Computed values

compound	symmetry	system	theory	remark	result
barium indium niobium oxide (Ba4InNbO8)	Cmmm, #65	p-type transport	r2SCAN with spin–orbit coupling	-	thermopower at 300 K for a doping level of 1e+18 cm⁻³ 643 uV/K; thermopower at 300 K for a doping level of 1e+19 cm⁻³ 447 uV/K; thermopower at 300 K for a doping level of 1e+20 cm⁻³ 268 uV/K; thermopower at 300 K for a doping level of 1e+21 cm⁻³ 143 uV/K
silver indium gallium selenide (Ag3InGa2Se6)	I-4, #82	p-type transport	r2SCAN with spin–orbit coupling	The undoped crystal's own electrons and holes change the coefficient by 10 μV/K or more up to 10¹⁹ per cm³ at 900 K, and the second set's often at heavier doping and lower temperature too. Those values, of which some even have their sign reversed, hang on the gap, and on giving electrons and holes the same relaxation time. r2SCAN usually makes a gap too narrow. HSE06 gives these bands a gap of 1.21 eV	thermopower at 300 K for a doping level of 1e+18 cm⁻³ 450 uV/K; thermopower at 300 K for a doping level of 1e+19 cm⁻³ 264 uV/K; thermopower at 300 K for a doping level of 1e+20 cm⁻³ 126 uV/K; thermopower at 300 K for a doping level of 1e+21 cm⁻³ 54 uV/K
GeMg4Si	P4/mmm, #123	p-type transport	r2SCAN with spin–orbit coupling	The undoped crystal's own electrons and holes change the coefficient by 10 μV/K or more up to 10¹⁹ per cm³ at 600 K and up to 10²⁰ at 900 K, and the second set's often at heavier doping and lower temperature too. Those values hang on the gap, and on giving electrons and holes the same relaxation time. r2SCAN usually makes a gap too narrow. HSE06 gives these bands a gap of 0.39 eV	thermopower at 300 K for a doping level of 1e+18 cm⁻³ 533 uV/K; thermopower at 300 K for a doping level of 1e+19 cm⁻³ 342 uV/K; thermopower at 300 K for a doping level of 1e+20 cm⁻³ 166 uV/K; thermopower at 300 K for a doping level of 1e+21 cm⁻³ 47 uV/K
barium calcium molybdenum oxide (Ba2CaMoO6)	Fm-3m, #225	p-type transport	r2SCAN with spin–orbit coupling	-	thermopower at 300 K for a doping level of 1e+18 cm⁻³ 762 uV/K; thermopower at 300 K for a doping level of 1e+19 cm⁻³ 563 uV/K; thermopower at 300 K for a doping level of 1e+20 cm⁻³ 366 uV/K; thermopower at 300 K for a doping level of 1e+21 cm⁻³ 177 uV/K
copper indium aluminum sulfide (Cu2InAlS4)	I-4, #82	electron transport	HSE06 with spin–orbit coupling	-	thermopower at 300 K for a doping level of 1e+18 cm⁻³ -300 uV/K; thermopower at 300 K for a doping level of 1e+19 cm⁻³ -127 uV/K; thermopower at 300 K for a doping level of 1e+20 cm⁻³ -34 uV/K
calcium titanium oxide (CaTi4O9)	P4/n, #85	electron transport	HSE06 with spin–orbit coupling	-	thermopower at 300 K for a doping level of 1e+18 cm⁻³ -611 uV/K; thermopower at 300 K for a doping level of 1e+19 cm⁻³ -413 uV/K; thermopower at 300 K for a doping level of 1e+20 cm⁻³ -219 uV/K; thermopower at 300 K for a doping level of 1e+21 cm⁻³ -51 uV/K
cadmium beryllium telluride (CdBe4Te5)	I-4m2, #119	p-type transport	r2SCAN with spin–orbit coupling	-	thermopower at 300 K for a doping level of 1e+18 cm⁻³ 392 uV/K; thermopower at 300 K for a doping level of 1e+19 cm⁻³ 218 uV/K; thermopower at 300 K for a doping level of 1e+20 cm⁻³ 111 uV/K; thermopower at 300 K for a doping level of 1e+21 cm⁻³ 35 uV/K
CaN4P2	Cc, #9	electron transport	HSE06 with spin–orbit coupling	-	thermopower at 300 K for a doping level of 1e+18 cm⁻³ -529 uV/K; thermopower at 300 K for a doping level of 1e+19 cm⁻³ -334 uV/K; thermopower at 300 K for a doping level of 1e+20 cm⁻³ -163 uV/K; thermopower at 300 K for a doping level of 1e+21 cm⁻³ -90 uV/K